Computed values

Formula; Space group; measured; Method; Remark; Result
SiO2(101) [P41212]/SnNb2O6(001) heterointerface; -; -; r2SCAN+rVV10 with HSE06 band edges; -; "valence offset (film less substrate) -2.67 eV; conduction offset (film less substrate) 2.41 eV"
In2Se3-oct/In2Se3-tet heterobilayer; -; -; r2SCAN+rVV10 with HSE06 band edges; "unreliable, as it has next to no gap; this method failed a lab check: barrier for holes"; hole barrier from the lower sheet into the upper 1.22 eV
TaC(100)/BeAl2O4(100) interface; -; -; r2SCAN+rVV10 with HSE06 band edges; this method failed a lab check: a barrier's change between two metals on one substrate; "electron barrier 4.72 eV; hole barrier 3.68 eV"
Fm-3m Au(100) on Ibam SiSe2(110); -; -; r2SCAN+rVV10; this method failed a lab check: work of separation; work of separation 0.414 J/m²
P63/mmc BaNiO3(10-10) on Immm Li2PdO2(001); -; -; r2SCAN+rVV10 with HSE06 band edges; -; "valence offset (film less substrate) -1.67 eV; conduction offset (film less substrate) -1.72 eV"
P-421c Pd4S(001) on Ia-3 Dy2O3(110); -; -; r2SCAN+rVV10; -; "shortest distance across 2.06 Å; interface dipole 1.88 eV"
In(101) on AlF3(10−10) (rhombohedral trifluoride structure); -; -; r2SCAN+rVV10; -; spacing 2.85 Å
Sr/Si(110) stack; -; -; r2SCAN with HSE06 band edges; "this method failed a lab check: a barrier's change between two contacts on one III–V crystal; this method failed a lab check: a barrier's change between two nitrides or other such compounds on Si or Ge"; "electron barrier 0.377 eV; hole barrier 0.742 eV"
Cu2GeSe3(010)/Ba2TiO4(10-1) heterointerface; -; -; r2SCAN+rVV10 with HSE06 band edges; -; "valence offset (film less substrate) 3.67 eV; conduction offset (film less substrate) -1.61 eV"
NbSb2(20-1) on top of NbB(111); -; -; r2SCAN+rVV10; -; "work of separation 2.39 J/m²; shortest distance across 2.39 Å; contact potential 0.571 eV"
Fddd TiGe2(111) on C2/c GdNbO4(110), fit 2; -; -; r2SCAN+rVV10 with HSE06 band edges; "this method failed a lab check: a barrier's change between two metals on one substrate; 4f levels left out"; "electron barrier 2.01 eV; hole barrier 3.18 eV"
Ge(111)/t-HfO2(100) heterointerface, fit 3; -; the interface of Ge with HfO2: valence band offset = 3 eV (Ge's edge is the higher, film, oxide grown by MOCVD, internal photoemission), conduction band offset = 2 eV (HfO2's edge is the higher, film, oxide grown by MOCVD, internal photoemission); r2SCAN+rVV10 with HSE06 band edges; -; "valence offset (film less substrate) 3.98 eV; conduction offset (film less substrate) -1.65 eV"
Ni(111) on a SrO(110) substrate; -; -; r2SCAN+rVV10; -; spacing 2.35 Å
hexagonal NbN(10-10)/CdSnP2(100) interface; -; -; r2SCAN+rVV10 with HSE06 band edges; this method failed a lab check: a barrier's change between two metals on one substrate; "electron barrier 0.583 eV; hole barrier 0.616 eV"
PbI2/PtSTe heterobilayer; -; -; HSE06 with r2SCAN's spin-orbit shift; -; "calculated lower sheet's gap 1.23 eV; calculated upper sheet's gap 2.54 eV"
Y2Mo3Si4; P21/c; -; DFT (r2SCAN); -; "density 6.36 g/cm³; energy above competing phases 7 meV/atom; cohesive energy 5.55 eV/atom; states at Fermi level 0.32 per eV per atom"
cubic C(110) on top of ScAuSn(110); -; -; r2SCAN+rVV10; -; shortest distance across 2.20 Å
SrF2(110)/BaSrTi2O6(100) [perovskite (110)] heterointerface; -; -; r2SCAN+rVV10 with HSE06 band edges; -; "valence offset (film less substrate) -3.01 eV; conduction offset (film less substrate) 2.75 eV"
ZrGe(001) on top of Ba4Sb2O(001); -; -; r2SCAN+rVV10; this method failed a lab check: work of separation; work of separation 0.857 J/m²
V(110) on a baddeleyite-structured HfO2(001) substrate; -; -; r2SCAN+rVV10 with HSE06 band edges; -; electron barrier 1.48 eV
NaAlF4(010)/Si(100) heterointerface; -; -; r2SCAN+rVV10 with HSE06 band edges; -; "valence offset (film less substrate) -5.16 eV; conduction offset (film less substrate) 3.02 eV"
Pd(100) on top of SrPd5(10-10), fit 3; -; -; r2SCAN+rVV10; -; "work of separation 3.06 J/m²; shortest distance across 2.55 Å; contact potential -0.117 eV"
GaSb(110) on top of ZnPtF6(01-12); -; -; r2SCAN+rVV10; -; "work of separation 0.417 J/m²; shortest distance across 1.81 Å; interface dipole -2.37 eV"
Cu(100) on top of ZnAl2O4(100); -; -; r2SCAN+rVV10; -; "shortest distance across 1.96 Å; interface dipole -1.15 eV"